Q: What does r2SCAN on HSE06 geometries give for Mg on Hf's site next to Ti on Hf's site in monoclinic HfO2 (P21/c) (charge -1, spin 1/2, about C1 symmetry, nucleus: O with 3 Hf at 2.05 to 2.19 Å, 2.61 Å from the atom with the most spin) (remark: this charge is never the stable one; in a test radical the isotropic part was over 25% off the all-electron value)?
A: The isotropic hyperfine interaction with the oxygen-17 nucleus is -19.7 MHz and the ¹⁷O dipolar hyperfine coupling T (A∥ = a_iso + 2T) is -14.5 MHz.